Simulation summary

| Formula | Case | Theory | Remark | Quadrupole coupling C_Q of ⁶⁷Zn [MHz] | Field-gradient asymmetry η |
|---|---|---|---|---|---|
| amorphous InGaZnO4 of low density (5.24 g/cm³) | Zn atom (bonded to 3 O; 2.37 Å from the defect) at an O vacancy (charge 0; the missing O was bonded to 1 Ga and 2 Zn; nearest metals Ga at 1.4 Å, Zn at 1.6 Å, Zn at 2.4 Å, Zn at 3.2 Å and In at 3.5 Å) | r²SCAN | such values missed their lab check; a learned potential made the glass | 47.9 | 0.61 |